DFT results

## Ir5Rh3 intermetallic (P4/mmm)
RPA@r2SCAN results
E_form: -0.01 eV atom⁻¹

## NbCoIrSi2 (I-4m2)
TM results
E_form: -0.64 eV atom⁻¹

## lead fluoride PbF3 (Fm-3m)
DFT-HSE06 results
remark: doubtful: it includes the strain energy of another functional's geometry
E_form: -2.18 eV atom⁻¹

## Li3Cr2MoO6 (C2/m)
optB86b-vdW results
remark: doubtful: it includes the strain energy of another functional's geometry
E_form: -2.13 eV atom⁻¹

## LaPdAuZn intermetallic (R3m)
MS2 results
remark: doubtful: it includes the strain energy of another functional's geometry
E_form: -0.66 eV atom⁻¹

## ordered SnSe1.5Te0.5 (P3m1)
r2SCAN+D3(BJ) results
E_form: -0.34 eV atom⁻¹

## Ni2In (Fd-3m)
TPSS results
E_form: -0.04 eV atom⁻¹

## BaCaZn intermetallic (P4/mmm)
DFT (LDA) results
E_form: -0.11 eV atom⁻¹

## CaScTiPt2 intermetallic (I-4m2)
PET-OMAD-S (machine-learned potential) results
E_form: -0.84 eV atom⁻¹

## Ba2SrTi3O9 (P3m1)
AM05 results
remark: doubtful: it includes the strain energy of another functional's geometry
E_form: -3.11 eV atom⁻¹

## Ca2LaLu intermetallic (P4mm)
DFT-PBEsol results
E_form: 0.07 eV atom⁻¹

## calcium tungsten fluoride CaWF6 (P312)
RPA@r2SCAN results
E_form: -3.04 eV atom⁻¹

## KNaLi2Be4P4 (C2/m)
vdW-DF2 results
E_form: -0.63 eV atom⁻¹

## W5Ag (Cmmm)
BLYP results
E_form: 0.43 eV atom⁻¹

## ZrTiSi2O8 (C222)
DFT-PBEsol results
E_form: -2.91 eV atom⁻¹

## BaSrBiAsO6 (R3)
SCAN results
remark: doubtful: it includes the strain energy of another functional's geometry
E_form: -2.16 eV atom⁻¹